{"compound": "NiAs-type BeTe", "experimental value": "BeTe (F-43m): density = 5.09 g/cm³", "method": "PBE", "crystallographic density Dx [g/cc]": 5.885, "mean NN distance [Å]": 2.682, "a [Å]": 3.844, "cell parameter along the c axis [Å]": 6.023, "minimum distance from Be to any other atom [Å]": 2.682}
{"compound": "Ga3NAs2", "space_group": "I-4m2, No. 119", "method": "PBE", "crystallographic density Dx [g/cc]": 5.385, "mean NN distance [Å]": 2.278, "a [Å]": 3.803, "cell parameter along the c axis [Å]": 15.90, "avg. 1NN shell distance (Ga site) [Å]": 2.278}